[PBEsol] MgHoSn in I4/mmm, (100) surface, 4.4 Å film: mean distance to the closest neighbouring atom = 2.989 Å, extent of the slab's atomic coordinates along the surface normal = 2.328 Å, shortest interatomic distance d_min = 2.949 Å